Simulation summary

| compound | space group | functional | result |
|---|---|---|---|
| Ti3RhPd2Si3 | #38 | r²SCAN | crystallographic density Dx 6.87 g/cm3; signed distance to the hull of all other phases (positive above) 38 meV per atom; atomisation energy per atom 5.52 eV/atom; D(EF) 0.69 per eV per atom |
| YOBr | #59 | r2SCAN+D3 | volume 23.8 Å3/atom |
| Na2In3 | #83 | r²SCAN | volume 25.7 Å3/atom |
| BC8N | R3m | PBE | shear modulus G 481 GPa; tensile modulus 1041 GPa |
| ordered W0.5Mo0.5Ni2Ir | #123 | r²SCAN | crystallographic density Dx 14.73 g/cm3; atomisation energy per atom 5.89 eV/atom; D(EF) 0.81 per eV per atom |
| Cs2MnTe3O12 | #166 | r²SCAN | computed direct band gap 2.09 eV |
| EuIr3B2 | #191 | r²SCAN | crystallographic density Dx 15.33 g/cm3; signed distance to the hull of all other phases (positive above) 28 meV per atom; atomisation energy per atom 6.64 eV/atom; D(EF) 0.55 per eV per atom |
| ordered Ga0.5Al0.5N | #26 | PBE | crystallographic density Dx 4.62 g/cm3; signed distance to the hull of all other phases (positive above) 1 meV per atom; atomisation energy per atom 5.06 eV/atom |
| H2SiO2 | #212 | r²SCAN | volume 10.2 Å3/atom |
| TiW2 | #139 | r²SCAN | net magnetization 0.00 μ_B/atom |
| BiNiReO6 | #4 | a learned potential, on a structure that the potential relaxed and DFT didn't | volume after relaxation with a machine-learning interatomic potential instead of DFT 14.51 Å3/atom; formation energy from a machine-learning potential on its own relaxed structure without DFT relaxation -1.397 eV/atom; energy relative to competing phases from a machine-learning potential, on a geometry optimized with the potential but not with DFT 45 meV per atom |
| Ti2SiO6 | #139 | PBE | E_form -2.30 eV/atom |
| K2NiO2 | #139 | HSE06 | computed direct band gap 4.08 eV |
| KLiS | #129 | PBE | computed bandgap energy 3.07 eV |
| Lu2S3 | Pnma | PBE | E_form -2.00 eV/atom |
| La5Zn14 | #65 | PBE | shear modulus G 18.4 GPa; tensile modulus 50 GPa |
| ordered MnCuSb0.5P0.5 | #99 | r²SCAN | crystallographic density Dx 6.30 g/cm3; atomisation energy per atom 3.51 eV/atom; D(EF) 0.053 per eV per atom |
| Sr2CuRhO6 | #87 | r²SCAN | largest atomic magnetic moment 1.15 μ_B; Js 0.39 T; absolute value of the spin polarization at EF 100 %; energy gain of the FM state over the most stable alternative spin configuration 9 meV per magnetic atom |
| FrBHBr3 | Pnma | DD-r2SCANH with spin-orbit coupling | offset of the lowest direct gap above the band gap computed with DD-r²SCANH 0.06 eV |
| CePt2Be4 | #136 | PBE | crystallographic density Dx 9.74 g/cm3; signed distance to the hull of all other phases (positive above) 108 meV per atom; atomisation energy per atom 4.89 eV/atom; D(EF) 0.71 per eV per atom |
| AlPS4 | #23 | r2SCAN+rVV10 | E_form -0.68 eV/atom |
| CaAl2Se4 | #66 | HSE06 | computed bandgap energy 3.90 eV |
| Os2MnSb | #225 | r²SCAN | largest atomic magnetic moment 3.75 μ_B; Js 0.00 T; absolute value of the spin polarization at EF 0.0 %; energy gain of the FM state over the most stable alternative spin configuration -13 meV per magnetic atom |
| ordered Sr0.5Ca0.5Cu2S2 | #164 | r²SCAN | high-frequency dielectric constant ε∞ (r2SCAN) 7.46 |